HSE06 hybrid DFT gives WO3 (space group Pbcn, #60) (pressure: 3 GPa) (remark: doubtful: two programs disagree under PBEsol) a nearest-neighbor distance averaged over all atoms of 1.775 angstrom, a shortest W nearest-neighbour distance of 1.752 angstrom and a distance from tungsten to the furthest atom in its first coordination sphere of 2.117 angstrom.
r2SCAN meta-GGA predicts that Ir2CuZn (space group P4mm, #99) has a unit-cell parameter a of 2.720 angstrom, a c of 7.264 angstrom, a mass density of 15.86 g/cc, a nearest-neighbor distance averaged over all atoms of 2.619 angstrom and an average distance from Zn to its 12 nearest neighbors of 2.665 angstrom.
DFT (PBEsol) gives Ga4P2AsSb (space group P3m1, #156) a bulk modulus B0 of 68 GPa.
LDA (VWN) predicts that wurtzite ZnO (space group P6_3mc, #186) (-1% uniaxial deformation along [11-20]) has a theoretical bandgap energy of 0.7 eV. As measured, unstrained ZnO (P63mc) has a band gap of 3.2 eV (bulk).
BLYP gives TiPtAg (space group I4mm) (on the lattice of TiNiAg) an average DOS within approximately ±0.2 eV of the Fermi level of 0.543 states/eV per atom and a mean Fermi velocity ⟨vF⟩ of 3.524 10⁵ m/s.
r2SCAN meta-GGA gives Mo2Nb2CN3 (space group Pmm2, #25) an EPC constant λ of 0.232 and an average distance an electron travels between collisions at 300 K of 11.58 nm.
r2SCAN+SOC predicts that SrAgSn (space group P6_3/mmc, #194) (fixed BaAgSn cell) has an average DOS within approximately ±0.2 eV of the Fermi level of 0.863 states/eV per atom.
HSE06 hybrid DFT gives KCuTe (space group P-6m2, #187) a theoretical bandgap energy of 1.6 eV.
vdW-DF2 gives Au5InP (space group P4/mmm, #123) a formation enthalpy of 0.1 eV atom⁻¹.
r2SCAN meta-GGA predicts that Mg3ZnSeTe3 (space group Pm) has a cell volume per atom of 31 Å^3/atom.
HSE06 hybrid DFT gives AuSnSb2 (space group Cmmm, #65) a cell volume per atom of 26 Å^3/atom.
r2SCAN meta-GGA gives CaBa4Se3S2 (space group Cm, #8) a hole conductivity effective mass (directional harmonic mean) of 0.564 mₑ.
HSE06 hybrid DFT gives SrPbP (space group P4/nmm, #129) a cell volume per atom of 30 Å^3/atom.
v2-sregTM gives Cd2STe (space group R3m, #160) a theoretical bandgap energy of 0.3 eV.
PET-OMat-S (machine-learned potential) gives K3Na6As2P (space group Immm, #71) (+1.5% equibiaxial strain in (010)) a frequency of the lowest Γ-point optical mode (negative values denote imaginary frequencies) of 32.09 cm-1.
HSE06+BSE predicts that low cristobalite (SiO2) has a lowest direct exciton binding energy of 1.328 eV and a BSE refractive index at 589 nm of 1.544. Measurements on it find a refractive index of 1.487 (low-cristobalite, at 589 nm, 298 K, synthetic, mean index, white light, immersion). Measurements on SiO2 (α-quartz, P3121) find an exciton binding energy of 0.6 eV (single crystal, approximate, absorption edge minus first exciton peak).
r2SCAN meta-GGA gives 1T-PdSe2 a frequency of the lowest Γ-point optical mode (negative values denote imaginary frequencies) of 133.8 cm-1.
MACE-MPA-0 (machine-learned potential) predicts that GaZrCN (space group R3m, #160) (remark: doubtful: the cell is unstable against strain in DFT) has a C11 of 257.2 GPa, a C12 of 160.2 GPa, a C13 of 57.98 GPa, a C33 of 252.6 GPa and a C44 of -182.3 GPa.
DFT (PBEsol) gives Pb3SnS4 (space group C2/m, #12) (biaxially strained by +1.5% in the (001) plane, cell otherwise fixed) an energy difference ΔE with respect to the unstrained lattice of 4.858 meV/atom and a ⟨σ∥⟩ (tension positive) of 1.981 GPa.
r2SCAN meta-GGA gives LiAlSe2 (space group I4/mcm, #140) a formation enthalpy of -1.1 eV atom⁻¹.
r2SCAN+SOC gives Ta4Mo3 (space group P6/mmm, #191) a formation enthalpy of 0.0 eV atom⁻¹.
optB88-vdW gives GaAlBi2 (space group I-42d, #122) a frequency of the lowest Γ-point optical mode (negative values denote imaginary frequencies) of 42.65 cm-1.
r2SCAN meta-GGA predicts that NaMoCl6 (space group R-3, #148) (+3% uniaxial deformation along [0001]) has a cell volume per atom of 26 Å^3/atom.
r2SCAN meta-GGA predicts that Ti2VMoN2 (space group Imm2, #44) has an average DOS within approximately ±0.2 eV of the Fermi level of 0.655 states/eV per atom, a polarization-averaged intraband plasma energy of 2.968 eV and an orientationally averaged ρλ figure of merit of 15.27 10⁻¹⁶ Ω m².
DFT (PBEsol) predicts that Pt2Si3Ge (space group Pm) has a bulk modulus B0 of 157 GPa.
r2SCAN+D4 predicts that Bi4SeTe5 (space group C2/m, #12) has a CBM effective mass of 0.12 mₑ.
r2SCAN+rVV10 predicts that Hf3Ge (space group Pm-3m, #221) has an average DOS within approximately ±0.2 eV of the Fermi level of 0.719 states/eV per atom and a mean Fermi velocity ⟨vF⟩ of 4.116 10⁵ m/s.
BEEF-vdW gives TiAgAu (space group I4mm, #107) a cell volume per atom of 18 Å^3/atom.
HSE06 hybrid DFT predicts that WSi2 (space group Fmmm) has a theoretical bandgap energy of 0.0 eV. As measured, WSi2 (hexagonal, P6222) has a band gap of 0.4 eV (film, resistivity vs temperature).
WC predicts that ZnB2O4 (space group C2/c, #15) (remark: doubtful: it includes the strain energy of another functional's geometry) has a formation enthalpy of -2.2 eV atom⁻¹.
r2SCAN meta-GGA gives SrBe2PAs (space group I4mm, #107) a C13 of 32.92 GPa, a C33 of 130.2 GPa, a C44 of 23.54 GPa, a Voigt-Reuss-Hill Poisson ratio ν_VRH of 0.274, a vL (polycrystal) of 5.506 km s⁻¹ and an isotropic aggregate VS of 3.071 km s⁻¹.
HSE06 hybrid DFT predicts that Hf2Sn2O (space group P-3m1, #164) has a cell volume per atom of 20 Å^3/atom.